Relaxed structures from a DFT study of Ti on Zr's site in ZrO2 (P21/c)

They can include metastable forms and reference structures, such as a clean host or a free molecule. Learned potentials proposed many of the starting structures, and made any amorphous part.

A periodic cell (O96TiZr47, charge +2, net moment 2 μB), relaxed in HSE06:
144
Lattice="-4.2917 -10.4497 -5.2508 4.2917 -10.4497 5.2508 -11.1685 5.2249 5.2802" pbc="T T T"
Zr -3.436 -10.248 -3.759
O -4.905 -9.107 -2.702
O -4.493 -11.781 -2.499
O -4.513 -6.661 -2.443
O -2.617 -14.756 -1.848
O -7.771 -9.544 -1.836
O -2.615 -4.37 -1.804
O -2.645 -9.298 -1.563
Zr -6.089 -10.688 -1.528
Zr -6.07 -5.461 -1.517
Zr -3.816 -13.282 -1.1
Zr -8.981 -8.06 -1.086
Ti -4.03 -8.066 -1.122
O -2.107 -17.382 -0.779
O -7.274 -12.178 -0.79
O -2.13 -12.111 -0.766
O -7.27 -6.927 -0.764
O -2.281 -6.939 -0.828
O -12.434 -6.885 -0.712
O -5.357 -9.144 -0.169
O -0.242 -19.629 -0.117
O -5.378 -14.416 -0.13
O -0.232 -14.395 -0.125
O -10.547 -9.162 -0.098
O -0.219 -9.154 -0.117
O -5.379 -3.993 -0.109
O -10.535 -3.95 -0.103
O -0.198 -3.926 -0.143
O -4.962 -11.723 0.123
O -4.88 -6.573 0.101
O -10.089 -6.492 0.159
O -3.012 -8.814 0.591
O -3.047 -13.962 0.781
O -8.193 -8.76 0.791
O -8.198 -3.517 0.794
O -3.046 -3.528 0.791
O -13.379 -3.521 0.86
Zr -1.344 -18.067 1.109
Zr -6.522 -12.86 1.106
Zr -1.343 -12.85 1.105
Zr -6.512 -7.619 1.111
Zr -1.267 -7.629 1.131
Zr -11.649 -2.403 1.125
Zr -6.494 -2.39 1.117
Zr -1.353 -2.399 1.095
Zr -11.658 -7.583 1.151
Zr -4.245 -15.452 1.532
Zr 0.917 -15.462 1.528
Zr -4.288 -10.301 1.533
Zr -9.409 -10.228 1.542
Zr 0.928 -10.229 1.528
Zr -9.398 -4.996 1.541
Zr -4.253 -5.022 1.52
Zr 0.919 -4.981 1.522
Zr -4.257 0.22 1.529
O -2.521 -16.565 1.842
O -2.562 -11.367 1.847
O -2.552 -6.204 1.779
O -2.531 -0.894 1.833
O -7.704 -11.371 1.861
O -7.702 -6.134 1.858
O -7.694 -0.912 1.866
O -12.891 -6.053 1.951
O -0.637 -14.355 2.51
O -5.811 -14.33 2.51
O -10.964 -9.096 2.526
O -5.809 -9.128 2.483
O -0.651 -9.1 2.495
O -10.975 -3.884 2.538
O -5.81 -3.891 2.511
O -0.661 -3.886 2.489
O -5.813 1.344 2.512
O -5.365 -6.573 2.743
O -0.201 -6.568 2.739
O -5.36 -17.011 2.766
O -10.526 -11.793 2.785
O -5.351 -11.783 2.752
O -0.223 -11.797 2.751
O -10.54 -6.555 2.794
O -10.498 -1.343 2.764
O -5.363 -1.344 2.761
O -3.425 -9.463 3.294
O -8.631 -14.76 3.431
O -3.47 -14.764 3.415
O 1.669 -9.561 3.418
O -8.634 -9.55 3.432
O -8.63 -4.318 3.43
O -3.471 -4.345 3.386
O -8.623 0.931 3.413
Zr -6.923 -15.887 3.744
Zr -6.939 -10.679 3.744
Zr -1.772 -10.675 3.723
Zr -6.924 -5.449 3.742
Zr -1.767 -5.447 3.727
Zr -6.92 -0.214 3.748
Zr -12.014 -0.137 3.69
Zr -12.083 -10.668 3.758
Zr -12.048 -5.439 3.803
Zr -4.67 -8.057 4.14
Zr -4.687 -2.851 4.15
Zr -9.836 -13.286 4.184
Zr -4.674 -13.286 4.164
Zr 0.469 -13.291 4.162
Zr -9.832 -8.069 4.174
Zr 0.486 -8.06 4.168
Zr -9.805 -2.83 4.161
Zr -9.799 2.41 4.17
O 2.189 -12.187 4.449
O -8.138 -12.163 4.503
O -2.988 -12.124 4.485
O -8.132 -6.936 4.488
O -2.973 -6.917 4.471
O -8.137 -1.685 4.497
O -6.233 -9.176 5.125
O -1.08 -9.192 5.128
O -6.254 -3.953 5.143
O -10.95 -11.714 5.429
O -5.797 -11.721 5.384
O -0.634 -11.742 5.38
O -10.95 -6.48 5.402
O -5.789 -6.496 5.381
O -0.636 -6.501 5.38
O -11.036 -1.255 5.365
O -5.793 -1.269 5.393
O -10.95 3.983 5.404
O -3.881 -8.776 5.996
O 1.249 -8.74 6.048
O -3.908 -3.545 6.029
O -9.064 -8.754 6.073
O -9.071 -3.496 6.067
O -9.062 1.743 6.078
Zr -7.351 -7.614 6.354
Zr -2.203 -7.612 6.358
Zr -7.353 -2.386 6.38
Zr -5.085 -10.237 6.768
Zr -5.114 -5.009 6.797
O -8.545 -11.358 7.137
O -3.421 -6.157 7.127
O -8.55 -6.126 7.106
O -8.566 -0.893 7.115
O -6.677 -9.127 7.761
O -6.677 -3.888 7.78
O -6.226 -6.581 8.018
Zr -7.792 -5.45 8.994

A periodic cell (O96TiZr47), relaxed in HSE06:
144
Lattice="-4.2917 -10.4497 -5.2508 4.2917 -10.4497 5.2508 -11.1685 5.2249 5.2802" pbc="T T T"
Zr -3.416 -10.216 -3.738
O -4.967 -9.153 -2.777
O -4.494 -11.797 -2.497
O -4.464 -6.666 -2.428
O -2.622 -14.767 -1.84
O -7.77 -9.545 -1.831
O -2.671 -9.459 -1.801
O -2.621 -4.337 -1.828
Zr -6.042 -10.641 -1.525
Zr -6.021 -5.492 -1.497
Zr -3.822 -13.284 -1.099
Zr -8.971 -8.065 -1.081
Ti -3.704 -8.114 -1.071
O -2.107 -17.387 -0.778
O -7.259 -12.154 -0.777
O -2.123 -12.138 -0.777
O -2.194 -6.978 -0.813
O -7.275 -6.931 -0.768
O -12.431 -6.923 -0.748
O -5.305 -9.129 -0.175
O -0.227 -19.629 -0.139
O -5.374 -14.401 -0.117
O -0.235 -14.406 -0.127
O -10.541 -9.174 -0.103
O -0.239 -9.179 -0.133
O -10.531 -3.957 -0.111
O -0.229 -3.961 -0.131
O -5.381 -3.947 -0.118
O -4.937 -11.701 0.129
O -10.093 -6.497 0.155
O -4.937 -6.473 0.157
O -3.066 -8.715 0.723
O -3.045 -13.961 0.794
O -8.185 -8.757 0.79
O -13.356 -3.52 0.811
O -8.202 -3.514 0.802
O -3.05 -3.514 0.792
Zr -1.326 -18.085 1.136
Zr -6.495 -12.838 1.107
Zr -1.342 -12.845 1.107
Zr -11.665 -7.603 1.134
Zr -6.469 -7.61 1.093
Zr -1.36 -7.615 1.1
Zr -11.647 -2.397 1.117
Zr -6.493 -2.39 1.113
Zr -1.349 -2.389 1.105
Zr 0.906 -15.471 1.533
Zr -9.4 -10.22 1.542
Zr -4.248 -10.217 1.504
Zr 0.902 -10.224 1.523
Zr -9.394 -5.006 1.542
Zr -4.253 -5.004 1.53
Zr 0.895 -5.004 1.525
Zr -4.245 0.223 1.534
Zr -4.227 -15.456 1.55
O -2.538 -11.337 1.831
O -2.539 -6.128 1.843
O -2.54 -0.902 1.842
O -2.506 -16.58 1.857
O -7.701 -11.361 1.859
O -12.868 -6.103 1.899
O -7.694 -6.135 1.859
O -7.699 -0.905 1.859
O -0.65 -14.355 2.505
O -5.802 -14.338 2.511
O -10.966 -9.101 2.523
O -5.806 -9.116 2.486
O -0.666 -9.102 2.492
O -10.972 -3.888 2.523
O -5.813 -3.883 2.513
O -0.662 -3.883 2.502
O -5.814 1.34 2.515
O -5.362 -17.02 2.77
O -10.526 -11.793 2.78
O -5.356 -11.794 2.755
O -0.218 -11.8 2.752
O -10.531 -6.562 2.786
O -5.361 -6.571 2.773
O -0.208 -6.564 2.757
O -10.518 -1.35 2.775
O -5.365 -1.342 2.765
O -8.633 -14.771 3.428
O -3.463 -14.782 3.429
O 1.665 -9.553 3.412
O -8.631 -9.548 3.43
O -3.464 -9.52 3.385
O -8.636 -4.325 3.433
O -3.478 -4.325 3.427
O -8.634 0.909 3.43
Zr -6.927 -15.899 3.745
Zr -6.922 -10.68 3.736
Zr -1.776 -10.667 3.728
Zr -6.925 -5.453 3.744
Zr -1.772 -5.445 3.739
Zr -12.098 -0.234 3.746
Zr -6.928 -0.221 3.744
Zr -12.089 -10.678 3.761
Zr -12.079 -5.447 3.765
Zr -9.831 -13.286 4.171
Zr -4.666 -13.297 4.155
Zr 0.469 -13.288 4.157
Zr -9.835 -8.068 4.175
Zr -4.675 -8.061 4.159
Zr 0.48 -8.054 4.16
Zr -9.833 -2.839 4.168
Zr -4.668 -2.831 4.163
Zr -9.838 2.385 4.175
O -8.127 -12.161 4.485
O 2.18 -12.166 4.46
O -2.975 -12.149 4.472
O -8.132 -6.938 4.49
O -2.972 -6.931 4.481
O -8.137 -1.704 4.489
O -6.242 -9.18 5.133
O -1.09 -9.178 5.13
O -6.244 -3.953 5.142
O -10.947 -11.724 5.424
O -5.793 -11.721 5.391
O -0.638 -11.719 5.383
O -10.953 -6.492 5.402
O -5.798 -6.497 5.397
O -0.635 -6.494 5.393
O -10.999 -1.275 5.392
O -5.799 -1.267 5.397
O -10.954 3.962 5.404
O -3.906 -8.751 6.042
O 1.24 -8.737 6.047
O -9.073 -8.75 6.067
O -9.074 -3.511 6.061
O -3.908 -3.518 6.052
O -9.074 1.717 6.07
Zr -7.363 -7.621 6.373
Zr -2.202 -7.616 6.366
Zr -7.36 -2.388 6.374
Zr -5.112 -10.231 6.791
Zr -5.111 -5.002 6.791
O -8.547 -11.352 7.114
O -8.563 -6.129 7.112
O -3.409 -6.137 7.113
O -8.568 -0.903 7.115
O -6.685 -9.122 7.774
O -6.676 -3.886 7.768
O -6.231 -6.576 8.024
Zr -7.794 -5.451 8.999

A periodic cell (O96TiZr47, charge -1, net moment 1 μB), relaxed in HSE06:
144
Lattice="-4.2917 -10.4497 -5.2508 4.2917 -10.4497 5.2508 -11.1685 5.2249 5.2802" pbc="T T T"
Zr -3.395 -10.197 -3.697
O -4.992 -9.136 -2.767
O -4.499 -11.802 -2.492
O -4.478 -6.559 -2.518
O -2.62 -14.78 -1.837
O -7.778 -9.555 -1.82
O -2.653 -9.558 -1.823
O -2.614 -4.31 -1.843
Zr -6.032 -10.635 -1.513
Zr -6.021 -5.488 -1.518
Zr -3.818 -13.288 -1.097
Zr -8.966 -8.063 -1.081
Ti -3.773 -8.064 -1.04
O -2.105 -17.385 -0.78
O -7.252 -12.155 -0.773
O -2.107 -12.175 -0.786
O -12.417 -6.938 -0.763
O -7.267 -6.938 -0.774
O -2.148 -6.909 -0.778
O -0.221 -19.623 -0.131
O -5.379 -14.405 -0.115
O -0.229 -14.412 -0.125
O -10.535 -9.18 -0.104
O -5.364 -9.17 -0.113
O -0.224 -9.176 -0.13
O -10.528 -3.959 -0.108
O -5.376 -3.95 -0.121
O -0.229 -3.96 -0.125
O -4.92 -11.718 0.133
O -10.086 -6.497 0.149
O -4.931 -6.479 0.139
O -3.045 -13.97 0.795
O -3.033 -8.754 0.788
O -8.197 -8.74 0.803
O -13.347 -3.509 0.808
O -8.201 -3.513 0.807
O -3.044 -3.515 0.792
Zr -1.317 -18.074 1.132
Zr -6.487 -12.834 1.11
Zr -1.338 -12.842 1.107
Zr -11.654 -7.608 1.133
Zr -6.462 -7.622 1.09
Zr -1.368 -7.618 1.084
Zr -11.644 -2.389 1.123
Zr -6.491 -2.392 1.112
Zr -1.34 -2.382 1.11
Zr -4.233 -15.456 1.546
Zr 0.896 -15.473 1.533
Zr -9.396 -10.22 1.545
Zr -4.237 -10.21 1.511
Zr 0.904 -10.224 1.525
Zr -9.395 -5.011 1.55
Zr -4.247 -5.006 1.524
Zr 0.899 -5.009 1.524
Zr -4.237 0.224 1.537
O -2.533 -11.356 1.845
O -2.542 -0.904 1.847
O -2.542 -16.594 1.854
O -7.691 -11.349 1.854
O -12.852 -6.12 1.867
O -7.686 -6.129 1.853
O -2.541 -6.125 1.855
O -7.693 -0.901 1.856
O -5.807 -14.339 2.514
O -0.657 -14.329 2.505
O -10.965 -9.105 2.525
O -5.806 -9.11 2.514
O -0.655 -9.108 2.503
O -10.963 -3.88 2.523
O -5.807 -3.885 2.509
O -0.659 -3.885 2.505
O -5.813 1.34 2.515
O -5.365 -17.022 2.769
O -10.514 -11.793 2.77
O -5.361 -11.801 2.764
O -0.202 -11.79 2.759
O -10.52 -6.564 2.778
O -5.354 -6.572 2.766
O -0.206 -6.566 2.758
O -10.513 -1.344 2.778
O -5.362 -1.346 2.766
O -8.63 -14.776 3.431
O -3.466 -14.781 3.426
O -8.633 -9.549 3.435
O -3.474 -9.546 3.421
O 1.679 -9.545 3.415
O -8.628 -4.325 3.434
O -3.476 -4.324 3.428
O -8.632 0.901 3.439
Zr -6.925 -15.9 3.746
Zr -6.918 -10.675 3.74
Zr -1.77 -10.669 3.732
Zr -6.92 -5.452 3.738
Zr -1.77 -5.45 3.737
Zr -6.923 -0.222 3.744
Zr -12.081 -10.679 3.756
Zr -12.119 -5.428 3.755
Zr -12.103 -0.241 3.762
Zr -9.827 -13.284 4.173
Zr -4.666 -13.298 4.159
Zr 0.476 -13.285 4.154
Zr -9.836 -8.057 4.178
Zr -4.676 -8.064 4.164
Zr 0.482 -8.056 4.159
Zr -9.833 -2.837 4.173
Zr -4.661 -2.83 4.164
Zr -9.838 2.389 4.18
O -8.117 -12.164 4.479
O -2.968 -12.16 4.475
O 2.183 -12.155 4.468
O -8.125 -6.934 4.484
O -2.971 -6.937 4.48
O -8.122 -1.712 4.484
O -6.242 -9.181 5.143
O -1.09 -9.177 5.133
O -6.235 -3.954 5.141
O -10.935 -11.725 5.393
O -5.788 -11.718 5.397
O -0.638 -11.716 5.387
O -10.95 -6.493 5.411
O -5.792 -6.496 5.396
O -0.638 -6.495 5.39
O -10.949 -1.276 5.402
O -5.789 -1.267 5.395
O -10.948 3.959 5.41
O 1.24 -8.736 6.048
O -9.068 -8.733 6.064
O -3.91 -8.742 6.056
O -9.059 -3.516 6.062
O -3.906 -3.511 6.058
O -9.068 1.711 6.07
Zr -7.365 -7.618 6.376
Zr -2.2 -7.618 6.366
Zr -7.352 -2.39 6.371
Zr -5.113 -10.227 6.8
Zr -5.108 -5.003 6.792
O -8.54 -11.339 7.106
O -8.554 -6.123 7.119
O -3.402 -6.129 7.105
O -8.555 -0.904 7.112
O -6.668 -9.1 7.774
O -6.669 -3.882 7.771
O -6.221 -6.564 8.029
Zr -7.783 -5.447 9.011

A periodic cell (O96TiZr47, charge -1, net moment 1 μB), relaxed in HSE06:
144
Lattice="-4.2917 -10.4497 -5.2508 4.2917 -10.4497 5.2508 -11.1685 5.2249 5.2802" pbc="T T T"
Zr -3.385 -10.226 -3.726
O -4.947 -9.106 -2.751
O -4.495 -11.788 -2.492
O -4.498 -6.567 -2.497
O -2.619 -14.772 -1.829
O -7.771 -9.549 -1.832
O -2.615 -9.548 -1.839
O -2.623 -4.317 -1.838
Zr -6.065 -10.667 -1.517
Zr -6.057 -5.448 -1.516
Zr -3.813 -13.277 -1.088
Zr -8.963 -8.066 -1.09
Zr -3.815 -8.06 -1.097
O -2.117 -17.395 -0.789
O -7.259 -12.158 -0.776
O -2.109 -12.152 -0.776
O -12.41 -6.933 -0.766
O -7.256 -6.942 -0.779
O -2.107 -6.935 -0.79
O -0.221 -19.632 -0.13
O -5.378 -14.404 -0.118
O -0.226 -14.409 -0.123
O -10.533 -9.178 -0.104
O -5.378 -9.176 -0.119
O -0.229 -9.183 -0.128
O -5.379 -3.96 -0.12
O -0.223 -3.956 -0.126
O -10.524 -3.948 -0.107
O -4.925 -11.719 0.142
O -10.078 -6.491 0.143
O -4.925 -6.494 0.133
O -3.053 -13.95 0.808
O -8.201 -8.74 0.805
O -3.046 -8.732 0.788
O -13.351 -3.514 0.814
O -8.194 -3.506 0.806
O -3.045 -3.512 0.793
Zr -1.352 -18.067 1.093
Zr -6.486 -12.835 1.116
Zr -1.335 -12.821 1.128
Zr -11.643 -7.612 1.122
Zr -6.486 -7.619 1.113
Zr -1.336 -7.618 1.114
Zr -11.641 -2.39 1.122
Zr -6.483 -2.362 1.089
Zr -1.347 -2.388 1.103
Zr -4.245 -15.451 1.533
Zr 0.906 -15.446 1.529
Zr -9.402 -10.228 1.548
Zr 0.882 -10.238 1.546
Zr -9.392 -4.995 1.539
Zr -4.244 -4.994 1.53
Zr 0.904 -5.002 1.528
Zr -4.265 0.212 1.507
Zr -4.216 -10.223 1.564
O -2.538 -16.576 1.841
O -7.687 -6.123 1.848
O -2.537 -6.124 1.845
O -2.533 -0.897 1.84
O -7.695 -11.354 1.857
O -2.508 -11.329 1.865
O -12.846 -6.127 1.866
O -7.697 -0.896 1.866
O -5.804 -14.33 2.509
O -0.666 -14.333 2.507
O -10.964 -9.105 2.525
O -5.818 -9.111 2.51
O -0.653 -9.095 2.497
O -10.961 -3.883 2.523
O -5.804 -3.879 2.511
O -0.655 -3.877 2.504
O -5.815 1.339 2.521
O -0.184 -11.793 2.731
O -5.353 -17.022 2.763
O -10.517 -11.794 2.778
O -5.36 -11.79 2.767
O -10.512 -6.568 2.77
O -5.356 -6.573 2.761
O -0.208 -6.564 2.759
O -10.518 -1.343 2.778
O -5.361 -1.336 2.767
O -8.625 -14.772 3.436
O -3.477 -14.782 3.427
O -8.634 -9.553 3.435
O 1.684 -9.55 3.413
O -3.476 -9.539 3.424
O -8.63 -4.325 3.433
O -3.475 -4.319 3.423
O -8.635 0.901 3.442
Zr -6.912 -15.892 3.74
Zr -6.92 -10.671 3.745
Ti -1.795 -10.686 3.683
Zr -6.916 -5.449 3.74
Zr -1.769 -5.449 3.736
Zr -6.925 -0.223 3.746
Zr -12.089 -10.683 3.763
Zr -12.075 -5.449 3.754
Zr -12.089 -0.217 3.754
Zr 0.449 -13.247 4.148
Zr -9.828 -13.286 4.174
Zr -4.635 -13.261 4.17
Zr -9.834 -8.061 4.176
Zr -4.653 -8.083 4.154
Zr 0.437 -8.101 4.153
Zr -9.83 -2.839 4.181
Zr -4.677 -2.834 4.16
Zr -9.829 2.392 4.177
O -8.122 -12.16 4.486
O 2.194 -12.166 4.459
O -2.951 -12.148 4.481
O -8.12 -6.94 4.476
O -2.968 -6.927 4.479
O -8.125 -1.713 4.488
O -6.242 -9.181 5.142
O -1.105 -9.189 5.145
O -6.24 -3.95 5.139
O -10.947 -11.723 5.406
O -5.791 -11.715 5.399
O -0.607 -11.742 5.394
O -10.941 -6.496 5.395
O -5.795 -6.484 5.396
O -0.634 -6.495 5.385
O -10.944 -1.27 5.41
O -5.793 -1.269 5.397
O -10.94 3.955 5.407
O 1.245 -8.752 6.037
O -9.062 -8.736 6.062
O -3.92 -8.726 6.066
O -9.066 -3.514 6.067
O -3.906 -3.511 6.051
O -9.062 1.715 6.069
Zr -7.351 -7.608 6.369
Zr -2.19 -7.633 6.355
Zr -7.362 -2.396 6.375
Zr -5.107 -10.224 6.796
Zr -5.097 -5.005 6.792
O -8.554 -11.347 7.111
O -8.546 -6.122 7.111
O -3.39 -6.121 7.105
O -8.553 -0.896 7.115
O -6.672 -9.103 7.774
O -6.664 -3.883 7.772
O -6.213 -6.567 8.026
Zr -7.786 -5.45 8.999
